formula & space group & functional & remark & result \\
\hline
Pnma GeSe(100)/Fm$\bar{3}$m CaF$_{2}$(111) stack & - & r²SCAN+rVV10 & - & ideal work of separation 0.279 J/m^2; shortest interatomic distance across the interface 2.82 Å; dipole potential step across the interface 0.0791 eV \\
Pnma PdGe(011)/Pnma PdSi(011) stack & - & r²SCAN+rVV10 & - & ideal work of separation 2.74 J/m^2; shortest interatomic distance across the interface 2.47 Å; contact potential difference V$_{CPD}$ -0.0706 eV \\
P4$_{2}$/mnm CoF$_{2}$(100)/P$\bar{4}$m2 CdZnTe$_{2}$(100) [zincblende (110)] heterostructure & - & r²SCAN+rVV10 with HSE06 band edges & - & VBO (CoF$_{2}$ relative to CdZnTe$_{2}$) -1.91 eV; CBO (CoF$_{2}$ relative to CdZnTe$_{2}$) 1.52 eV \\
P6$_{3}$/mmc GaSe(0001)/P$\bar{3}$m1 MgBe$_{2}$N$_{2}$(0001) stack & - & r²SCAN+rVV10 & - & ideal work of separation 0.309 J/m^2; shortest interatomic distance across the interface 3.12 Å; dipole potential step across the interface -0.0154 eV \\
junction between β-(Al$_{0.125}$Ga$_{0.875}$)$_{2}$O$_{3}$ and β-Al$_{0.75}$In$_{0.5}$Ga$_{0.75}$O$_{3}$, coherently strained to (001)-oriented β-Ga$_{2}$O$_{3}$ & - & a dielectric-dependent hybrid + spin-orbit coupling & this method failed a lab check: barrier for holes & VBO (β-(Al0.125Ga0.875)2O3 relative to β-Al0.75In0.5Ga0.75O3) -0.116 eV \\
amorphous Al$_{2}$O$_{3}$/Ir$_{3}$Ba interface & - & r²SCAN & a learned potential made the glass; this method failed a lab check: effective work function on HfO₂ & EWF 3.45 eV \\
I$\bar{4}$3m Ca$_{4}$Al$_{6}$O$_{13}$(100)/P4/nmm CaHI(001) stack & - & r²SCAN+rVV10 & - & ideal work of separation 0.330 J/m^2; shortest interatomic distance across the interface 2.27 Å; dipole potential step across the interface -1.15 eV \\
R$\bar{3}$ ZnGeO$_{3}$(0001)/R$\bar{3}$c Ga$_{2}$O$_{3}$(0001) stack & - & r²SCAN+rVV10 & - & ideal work of separation 2.04 J/m^2; shortest interatomic distance across the interface 2.14 Å; dipole potential step across the interface -0.568 eV \\
junction between AlPSb (Sb content 12.5%) and HgMgS (Hg content 12.5%), coherently strained to (110)-oriented Ge & - & HSE06 + spin-orbit coupling & this method failed a lab check: barrier for electrons & CBO (Hg$_{0.125}$Mg$_{0.875}$S relative to AlP$_{0.875}$Sb$_{0.125}$) -0.0607 eV \\
Fm-3m Ag(111) on F-43m AlP(111)A & - & r²SCAN+rVV10 with HSE06 band edges & this method failed a lab check: a barrier's change between two metals on one substrate & n-type Schottky barrier height 0.860 eV; p-type Schottky barrier height 1.41 eV \\
Ca2 Ga2 S3 Se2 & P$\bar{3}$m1 & r²SCAN & - & shear modulus μ 17 GPa; modulus of elasticity 42 GPa \\
vertical WTeS/WSSe heterostructure of monolayers & - & r²SCAN+rVV10 with HSE06 band edges & - & CBO (WTeS relative to WSSe) -1.03 eV \\